DFT results

Compound & System & Theory & Remark & Potential energy with respect to the substrate at rest and the projectile at infinite separation [eV] \\
\hline
F-passivated 2×1 Si(100) surface with each dimer atom capped by a single F & one impact of a neutral 15 eV Ar atom, incident along the normal, aimed at a point 0.1 Å from the highest atom, which is F, on a line that passes 0.11 Å from F 1.5 Å above the top and 0.60 Å from Si at the top, slab at 0 K, at the moment of the greatest force on the projectile & RPBE on r2SCAN geometries & not checked against measurements; one trajectory, not a mean & 6.86 \\